Compound, Symmetry, Theory, ΔHf [eV/atom]
monoclinic Cd₅Cl₂S₄, "Cm, No. 8", r2SCAN+rVV10, -0.90